Simulation summary

Compound	Functional	Stiffness under even strain [GPa]	Static permittivity	Binding of H2O [kJ/mol]
ATO-structured SiO₂ (number of CF₂ bridges = 12)	PBE-D4	41.2	3.97	22.7